[LDA] ordered Hf0.75Ti0.25Se2 (No. 164) (remark: doubtful: it includes the strain energy of another functional's geometry): energy of mixing ΔE_mix (reference states: HfSe2 and TiSe2, both in space group P-3m1) = 14.08 meV/atom
[LAK] ordered Hf0.5Ti0.5Se2 (No. 10) (remark: doubtful: it includes the strain energy of another functional's geometry): energy of mixing ΔE_mix (reference states: HfSe2 and TiSe2, both in space group P-3m1) = 12.27 meV/atom